Calculated properties

rev-vdW-DF2 run on substitutional Pt at the Si site 3.3 Å below the Ni/Si-terminated NiSi(010) surface, indexed with b < a < c finished: height of Pt relative to the top atomic plane of the clean surface = -3.00 Å, Pt displacement from the ideal lattice site = 0.44 Å, d_min(Pt–Si) = 2.42 Å, d_min(Pt–Ni) = 2.56 Å, net Bader charge of Pt = -0.76 e, Δr_max (host atoms) = 0.77 Å
transition-state theory on r²SCAN+rVV10 run on methylated amorphous SiO₂ with 2.8 Si-CH₃/nm² and 1.4 OH/nm² (model of SiOCH), H2 adsorbed on a full inhibitor layer of hexamethyldisilazane (bound by SiMe3(NHSiMe3) + H* → SiC3H9* + SiC3H11N; 0.7 per nm²), A = 1.45 nm² per cell (remark: this method missed its lab check on layers' densities and losses; one patch of a glass that a learned potential made; the slab may have a lower form) finished: log10 k_des (k_des in s⁻¹) for desorption of the intact molecule at 350 °C = 13.0, log10 k_des (k_des in s⁻¹) for desorption of the intact molecule at 450 °C = 12.9
optB88-vdW//r²SCAN+rVV10 run on clean (111) facet of Cu, reaction [C6H5S]* + Ru(EtCp)2 → EtCp* + [C6H5S]Ru(EtCp) (Ru(EtCp)2 = bis(ethylcyclopentadienyl)ruthenium) at a full inhibitor layer of benzenethiol (bound by PhSH → C6H5S* + ½ H2; 5.4 per nm²), A = 1.48 nm² per cell (remark: not checked against measurements; a surface atom is drawn up, over an unknown barrier) finished: reaction energy to the fully separated products, referenced to the separated reactants = 3.37 eV
LAK on r²SCAN geometries run on amorphous mixed oxide of indium, gallium and zinc in the atomic proportions 5:1:6, O atom (bonded to 1 In and 3 Zn; 2.92 Å from the defect) at an O vacancy holding one H (charge +1; as H on metal; the missing O was bonded to 2 In and 2 Zn; nearest metals Zn at 2.0 Å, In at 2.3 Å, Zn at 2.4 Å, In at 2.5 Å and Zn at 2.9 Å) (remark: such values missed their lab check; a learned potential made the glass) finished: ¹⁷O QCC (C_Q) = 1.46 MHz
rev-vdW-DF2 run on NH₂ adsorbed on Rh(111) already carrying 7.0 Cl adatoms per square nanometre, in-plane cell area 1.01 nm² (remark: this method missed its lab check on clean surfaces) finished: reaction energy of formation from gaseous NH₃ and gaseous H₂ = 0.10 eV, adsorption energy difference from the bare surface (positive if weaker) = 0.58 eV
HSE06 (relaxed in HSE06) run on one N atom replacing one O atom in a-InGaZnO₄ at a reduced density of 5.24 g/cm³, O site, first shell in the undefected cell: 2 Zn at 1.99, 2.00 Å + 2 In at 2.05, 2.16 Å (remark: a learned potential made the glass; not checked against measurements, and a related check on crystals missed; one site in one model) finished: incorporation energy of ½N₂ into the O vacancy (initial charge 0, final charge -1, Fermi energy at the CBM, negative if exothermic) = 0.53 eV, incorporation energy of ½N₂ into the O vacancy (initial charge +2, final charge -1, Fermi energy at the CBM, negative if exothermic) = -0.01 eV
r²SCAN+rVV10 on rescaled rev-vdW-DF2 geometries run on substitutional Hf impurity at a lattice site 4.5 Å beneath the (0001) surface of Ti (remark: the same calculation in rev-vdW-DF2 missed its lab check on pure metals; magnetic, but relaxed without spin) finished: substitution energy of Hf for Ti relative to bulk Hf and bulk Ti = 0.13 eV
r²SCAN+rVV10 run on tetragonal (P42/nmc) Hf0.5Zr0.5O2 with Ce on 6.25% of the cation sites, clamped to the polar phase's (001) plane at -1% biaxial strain, in its own lowest orientation, one quasi-random Hf15Zr15Ce2O64 cell finished: cell volume divided by the number of cation sites = 33.42 Å³, half the trace of the in-plane stress tensor (tensile positive) = -3.1 GPa
HSE06 on r²SCAN geometries run on amorphous In-Zn oxide (In:Zn = 1:5), O atom (bonded to 4 Zn; to 5 Zn without the defect; 2.62 Å from the defect) at an O vacancy holding one H (charge +1; as H on metal; the missing O was bonded to 4 Zn; nearest metals Zn at 2.0 Å, Zn at 2.1 Å, Zn at 2.2 Å, Zn at 2.6 Å and Zn at 3.6 Å) (remark: such values missed their lab check; a learned potential made the glass; includes a lasting rearrangement of the glass) finished: ¹⁷O QCC (C_Q) = 3.29 MHz
r²SCAN-D4/SMD//B3LYP-D4 run on the aqueous cleavage of the Si-C bond of Si(OH)3-CH2SiH3 (a cluster model of SiC or SiCO) by HF with H3O⁺, 3 further explicit waters, etchant at 1 mol/L, its parts already together, dissociative path (remark: this method missed its lab check; no saddle was found, so a constrained structure stands in for it) finished: Gibbs energy of the second transition state relative to the separated reactants (Si-C breaks, 25 °C) = 130.9 kJ/mol
RPBE run on theta-TaN in P6̄m2, Co on the Ta site (Co_{Ta}) (remark: not checked against measurements) finished: defect relaxation volume = -2.6 Å³, local magnetic moment on the solute atom = 0.0 μB, defect-induced magnetic moment change ΔM = 0.0 μB, slope of the defect formation energy versus biaxial strain in the (001) plane (tensile positive) = 52 meV/%, strain derivative of the defect formation energy under uniaxial tension along [100] = 19 meV/%
PBEsol ΔSCF on r²SCAN+rVV10 geometries run on (2×2)-O/Ru(0001) (0.25 ML, hcp hollow), surface O atom (bonded to 3 Ru, and to Mo of the adsorbate; 0.1 Å above the adsorbate-free surface's top heavy atom) beside intact adsorbed MoF6, 0.99 nm⁻² coverage (remark: its lab check passed, but had no case like this; partly dissociated, with a bond stretched by over 18%) finished: binding energy Eb of the oxygen 1s level with respect to the Fermi energy after calibration to one experimental line = 530.92 eV